DFT results

SbAsI6 (space group R3, no. 146) by DFT (LDA) (remark: doubtful: it includes the strain energy of another functional's geometry) -> energy of mixing from SbI3 and AsI3 in the R-3 structure 3.310 meV/atom